clean m-HfO₂(001), surface Hf atom (bonded to 6 O; 0.9 Å below the adsorbate-free surface's top heavy atom) beside reacted HBr (split into Br (on Hf) and H (on O)), 0.95 nm⁻² coverage by r2SCAN+rVV10 (remark: the surface is metastable, as it has a lower form; other products may be lower) -> Hf-O bond length (min) 2.04 Å, longest Hf–O bond length 2.25 Å